DFT results

With r2SCAN+rVV10, we obtain for AlMe2Cl adsorbed on chlorinated α-Al2O3(0001), with 5.1 terminal Cl and 5.1 bridging OH per nm² (coverage 0.73 per nm², intact) a Bader net charge on the adsorbed molecule or its fragments of 0.05 e and an adsorbate-induced shift of the vacuum level of -0.56 eV.

Calculations on Ru(tmm)(CO)3 adsorbed on Ru(0001) precovered with 5.0 O per nm² (1.59 nm² cell, tmm: trimethylenemethane) with rev-vdW-DF2 yield a net adsorbate charge (Bader partitioning of the electron density) of -0.70 e, a work function change upon adsorption, ΔΦ of -0.45 eV and a highest-frequency harmonic mode of the adsorbate of 3114 1/cm.

With rev-vdW-DF2, we obtain for RuO4(ads) on RuAl(100) (Al-term., 4.7 C2H5/nm² preadsorbed) (1.07 nm² cell) (remark: the layer rearranges into a higher form than its reference, and a lower one may exist) a net adsorbate charge (Bader partitioning of the electron density) of -5.11 e, a work function change upon adsorption, ΔΦ of 0.40 eV and a highest-frequency harmonic mode of the adsorbate of 567 1/cm.

With r2SCAN+rVV10, we obtain for TaF5 adsorbed on the clean, buckled-dimer Si(100)-p(2×2) surface (coverage 0.85 per nm², intact) (remark: partly dissociated, with a bond stretched by over 18%) a Bader net charge on the adsorbed molecule or its fragments of -0.57 e and an adsorbate-induced shift of the vacuum level of 0.10 eV.

With rev-vdW-DF2, we obtain for SiH2SiH2 adsorbed on Si-terminated PtSi(011) (axes b < a < c) a net adsorbate charge (Bader partitioning of the electron density) of 0.27 e, an adsorbate-induced work function change, one adsorbate per 1.58 nm² of -0.15 eV and a highest-frequency harmonic mode of the adsorbate of 2142 1/cm.

With r2SCAN+rVV10, we obtain for SiH3(NiPr2) on O-terminated TiN(111), with a full O layer occupying the next N layer's sites (coverage 1.08 per nm², intact) (remark: an idealized termination; at best metastable, as a reacted form is lower in r2SCAN+rVV10; a bond of the surface opens) a Bader net charge on the adsorbed molecule or its fragments of 0.18 e and an adsorption-induced work function change of -2.60 eV.

Calculations on surface-bound OH on silicon-terminated Mo5Si3(110) with rev-vdW-DF2 yield a net adsorbate charge (Bader partitioning of the electron density) of -0.56 e, an adsorbate-induced work function change, one adsorbate per 1.01 nm² of -0.18 eV and a highest-frequency harmonic mode of the adsorbate of 3615 1/cm.

With r2SCAN+rVV10, we obtain for NH2 adsorbed on α-cristobalite SiO2(101) with 4.9 single silanols per nm² (coverage 0.61 per nm², intact) a Bader net charge on the adsorbed molecule or its fragments of 0.05 e, an adsorbate-induced shift of the vacuum level of -0.32 eV and a size of the Hirshfeld-partitioned spin moment on the adsorbed species of 0.98 μ_B.

Calculations on PH3 adsorbed on bare θ-TaN(0001), ending in Ta (coverage 1.12 per nm², intact) with r2SCAN+rVV10 (remark: partly dissociated, with a bond stretched by over 18%; the surface is metastable, as it has a lower form; at best metastable, as a reacted form is lower in r2SCAN+rVV10) yield a Bader net charge on the adsorbed molecule or its fragments of -1.03 e and an adsorption-induced work function change of -0.55 eV.

Calculations on atomic Cl adsorbed on fluorinated wurtzite ZnO(10-10), with 11.9 F per nm² (coverage 0.75 per nm²) with r2SCAN+rVV10 (remark: the gap nearly closes, so it's sensitive to the cell and method; the surface is metastable, as it has a lower form; a bond of the surface opens) yield a Bader net charge on the adsorbed molecule or its fragments of -0.57 e, an adsorbate-induced shift of the vacuum level of 0.06 eV and a size of the Hirshfeld-partitioned spin moment on the adsorbed species of 0.01 μ_B.

Calculations on H2O adsorbed on bare zinc-blende ZnS(110) (coverage 0.82 per nm², intact) with r2SCAN+rVV10 yield a Bader net charge on the adsorbed molecule or its fragments of 0.02 e and an adsorbate-induced shift of the vacuum level of -0.13 eV.

Calculations on EtSH adsorbed on bare GaN(10-10) (coverage 1.01 per nm², intact) with r2SCAN+rVV10 (remark: at best metastable, as a reacted form is lower in r2SCAN+rVV10) yield a Bader net charge on the adsorbed molecule or its fragments of 0.13 e and an adsorbate-induced shift of the vacuum level of -0.96 eV.

With rev-vdW-DF2, we obtain for Mo(CH3C(CH2)(CH3)N)((CH3)3CN)(N(CH3)2)2 adsorbed on Si-terminated Mo3Si(110) a net adsorbate charge (Bader partitioning of the electron density) of -2.22 e, an adsorbate-induced work function change, one adsorbate per 2.03 nm² of -0.82 eV and a highest-frequency harmonic mode of the adsorbate of 3109 1/cm.

Calculations on SiBr4 adsorbed on bare TiSi2(001), Strukturbericht type C54 (coverage 0.64 per nm², intact) with r2SCAN+rVV10 (remark: partly dissociated, with a bond stretched by over 18%; the thin slab distorts; the surface is metastable, as it has a lower form; at best metastable, as a reacted form is lower in r2SCAN+rVV10) yield a Bader net charge on the adsorbed molecule or its fragments of -1.16 e and an adsorption-induced work function change of 0.65 eV.

Calculations on CH3O on Mo(110) at an initial Cp coverage of 2.3 nm⁻² (1.75 nm² cell) with rev-vdW-DF2 yield a net adsorbate charge (Bader partitioning of the electron density) of -0.65 e, a work function change upon adsorption, ΔΦ of -0.05 eV and a highest-frequency harmonic mode of the adsorbate of 2990 1/cm.

Calculations on CH2CH(C)O on the (211) surface of rhodium with rev-vdW-DF2 yield a net adsorbate charge (Bader partitioning of the electron density) of -0.71 e, an adsorbate-induced work function change, one adsorbate per 1.07 nm² of -0.07 eV and a highest-frequency harmonic mode of the adsorbate of 3001 1/cm.